Q: What does r²SCAN+rVV10 give for SrSiO3(11-1) with an As2Se3(010) overlayer?
A: The work of interfacial separation is 0.286 J/m2, the closest atomic contact across the interface is 2.12 Å and the interface dipole Δ is 0.240 eV.

Q: What does r²SCAN+rVV10 give for Cu3VS4(110) with a CdZnTe2(100) [zincblende (110)] overlayer?
A: The work of interfacial separation is 0.672 J/m2, the closest atomic contact across the interface is 2.45 Å and the interface dipole Δ is 0.318 eV.

Q: What does r²SCAN+rVV10 give for hexagonal GaN(11-20) with a Cu(100) overlayer (remark: this method failed a lab check: work of separation)?
A: The work of interfacial separation is 1.84 J/m2.

Task: estimate the an estimate of the branch point (r²SCAN) result for Ca3AlAs3 [Pnma].
Answer: charge neutrality level (CNL) measured from the top of the valence band 0.52 eV

Q: What does evGW0 from r²SCAN give for K2NiF4-type Ba2ZrO4?
A: The Eg^dir (evGW₀) is 5.63 eV.

Q: What does r²SCAN+rVV10 with HSE06 band edges give for Ba4As2O(001)/SiO2(001) (P4_12_12)?
A: The band offset VBM(film) − VBM(substrate) is 5.73 eV and the band offset CBM(film) − CBM(substrate) is -0.694 eV.

Task: estimate the r²SCAN+rVV10 with HSE06 band edges result for Fm-3m Au(100) on Pm-3m ScF3(100) (remark: this method failed a lab check: a barrier's change between two metals on one substrate).
Answer: n-type Schottky barrier 1.89 eV and p-type Schottky barrier 6.90 eV

Q: What does r2SCAN give for Ho on AlP(110)?
A: The specific interface energy γi is -1.18 J/m2.